First-principles data

| Formula | Symmetry | Theory | Real part of the dielectric function at 633 nm | Optical dielectric constant (imaginary part, 633 nm) |
|---|---|---|---|---|
| actinium magnesium silicide Ac2Mg6Si3 | P-62m | DFT (r2SCAN) | 11 | 36 |
| platinum germanide Pt3Ge | C2/m | DFT (r2SCAN) | 6.5 | 32 |
| intermetallic Sc2NiPt3Ga2 | P3m1 | DFT (r2SCAN) | -2.1 | 16 |
| zirconium palladium phosphide ZrPdP | P-62m | DFT (r2SCAN) | 6.7 | 16 |
| intermetallic Pd3Au4Al4 | Immm | DFT (r2SCAN) | -2.5 | 18 |
| gallium niobium sulfide GaNbS2 | P-6m2 | DFT (r2SCAN) | 17 | 15 |
| GeP3 (germanium triphosphide) | Pmm2 | DFT (r2SCAN) | 11 | 24 |
| intermetallic LaY2Ag | P4/mmm | DFT (r2SCAN) | -5.6 | 17 |